DFT results

Task: estimate the r2SCAN+rVV10 result for Pm-3n Mo3Si(100) on Fm-3m CaTe(100).
Answer: closest atomic contact across the interface 2.72 Å and dipole-induced potential shift at the interface 0.80 eV